When CoIrNi2 [No. 25] is calculated with r2SCAN, the formation energy is 0.0 eV per atom.